First-principles data

Calculations on Ir1 Nb1 Ni1 (Pnma) with r2SCAN yield a shear modulus μ of 91 GPa and an E of 243 GPa.